DFT results

Within DFT-r2SCAN, Ca2Au3Ge2 in C2/m is found to have an absorption of a small sphere in water (400 to 700 nm) of 16 μm²/μm³ and an absorption of a small sphere in water (700 to 1350 nm) of 4.9 μm²/μm³.
monoclinic Sc2Pt3Cu2 in C2/m was studied in DFT-r2SCAN, where its absorption of a small sphere in water (400 to 700 nm) equals 19 μm²/μm³ and its absorption of a small sphere in water (700 to 1350 nm) equals 5.5 μm²/μm³.